Computed values

Within HSE06 on r2SCAN geometries, an In atom (with a share of the trapped electrons; neighbours O at 2.18, 2.19, 2.33, 2.35 and 2.49 Å; nearest metal In at 2.94 Å; 5.32 Å from the defect) at interstitial H (charge -1; as a hydroxyl; nearest metals Zn at 2.3 Å, Ga at 2.4 Å, Zn at 2.6 Å, Ga at 2.7 Å and Zn at 2.7 Å) in non-crystalline InGaZnO4 (remark: such values missed their lab check, which had only other elements; a learned potential made the glass; the structure isn't a minimum in HSE06; it may ionize in a larger cell; metals trap two of the electrons, and in HSE06 such forms are almost never as stable as charge +1; includes a lasting rearrangement of the glass) is found to have a quadrupole coupling C_Q of ¹¹⁵In of 205 MHz and a field-gradient asymmetry η of 0.79.